DFT results

Task: estimate the RPBE//r²SCAN+rVV10 result for the removal of one surface atom as Cu(g) on Cu (111) surface, no adsorbates (0.66 nm² cell) (remark: not checked against measurements; an upper bound).
Answer: energy cost of removal at the easiest site found, with any ligands abstracted from the surface 3.77 eV

Task: estimate the rev-vdW-DF2//r²SCAN+rVV10 result for the removal of one surface atom as SiBr(g) on H-terminated Si(100)-(2×1), one H per dimer atom, after substituting Br for 5.1 H per nm² (1.18 nm² cell) (remark: not checked against measurements; an upper bound).
Answer: energy cost of removal at the easiest site found, with any ligands abstracted from the surface 5.71 eV

Q: What does RPBE//r²SCAN+rVV10 give for the removal of one surface atom as ZnBr2(g) on originally adsorbate-free amorphous InGaZnO4 following oxygen-to-bromine exchange (3.4 O removed per nm², 2 Br added per O removed) (1.16 nm² cell) (remark: not checked against measurements; a rebuilt layer, which a real surface needn't reach; an upper bound; one patch of a glass that a learned potential made)?
A: The energy cost of removal at the easiest site found, with any ligands abstracted from the surface is 0.43 eV.

Task: estimate the rev-vdW-DF2//r²SCAN+rVV10 result for the removal of one surface atom as Ru(g) on O-covered Ru(0001) at a coverage of 4.0 O atoms/nm², starting from the clean surface (0.76 nm² cell) (remark: not checked against measurements; an upper bound).
Answer: energy cost of removal at the easiest site found, with any ligands abstracted from the surface 9.08 eV